Formula & Space group & System & Method & Result \\
\hline
rhombohedral ordered ZnSe0.75S0.25 & R3m & neutral Se vacancy, site 3a at 0 0 0.56, Se-rich & r2SCAN & energy of formation with atoms fixed at their unrelaxed positions 4.54 eV; net magnetic moment change Δμ 0.0 Bohr magnetons \\
tetragonal CaAl4 & I4/mmm & neutral Ca vacancy, Ca-rich & r2SCAN & energy of formation with atoms fixed at their unrelaxed positions 2.33 eV \\
Ba3TiO5 & I4/mcm & neutral O vacancy, site 4c at 0 0 0, O-rich & r2SCAN & energy of formation with atoms fixed at their unrelaxed positions 6.41 eV; net magnetic moment change Δμ 0.0 Bohr magnetons \\
cubic NiRhCuZn & F-43m & neutral Cu vacancy, Cu-rich & r2SCAN & energy of formation with atoms fixed at their unrelaxed positions 1.62 eV; net magnetic moment change Δμ -1 Bohr magnetons \\
cubic YCu4In & F-43m & neutral Y vacancy, Y-rich & r2SCAN & energy of formation with atoms fixed at their unrelaxed positions 3.28 eV; net magnetic moment change Δμ 0.0 Bohr magnetons \\
cubic CuNiCr4Se8 & F-43m & neutral Se vacancy, site 16e at 0.87 0.87 0.87, Se-rich & r2SCAN & energy of formation with atoms fixed at their unrelaxed positions 2.66 eV; net magnetic moment change Δμ 1.1 Bohr magnetons \\
D022 VPd3 & I4/mmm & neutral V vacancy, V-rich & r2SCAN & energy of formation with atoms fixed at their unrelaxed positions 2.48 eV; net magnetic moment change Δμ 1.6 Bohr magnetons \\
tetragonal ordered Mg0.5Hg0.25Cd0.25S & I-42m & neutral S vacancy, S-rich & r2SCAN & energy of formation with atoms fixed at their unrelaxed positions 3.94 eV; net magnetic moment change Δμ 0.0 Bohr magnetons \\
PdAl & P213 & neutral Al vacancy, Al-rich & r2SCAN & energy of formation with atoms fixed at their unrelaxed positions 2.89 eV; net magnetic moment change Δμ 0.0 Bohr magnetons \\
Ba5ScTi4O15 & Cm & neutral Ba vacancy, site 2a at 0 0 0, Ba-rich & r2SCAN & energy of formation with atoms fixed at their unrelaxed positions 10.38 eV; net magnetic moment change Δμ 0.7 Bohr magnetons \\
orthorhombic VRhAs & Pnma & neutral Rh vacancy, Rh-rich & r2SCAN & energy of formation with atoms fixed at their unrelaxed positions 1.84 eV \\
tetragonal ScZrN2 & P4/mmm & neutral Zr vacancy, Zr-rich & r2SCAN & energy of formation with atoms fixed at their unrelaxed positions 5.44 eV; net magnetic moment change Δμ 0.0 Bohr magnetons \\